Q: What does r²SCAN give for CaCu2InS4 (I-42m)?
A: The volume is 19.9 Å³ per atom.

Task: estimate the HSE06 result for Pd3Al (Pm-3m, no. 221).
Answer: volume 14.5 Å³ per atom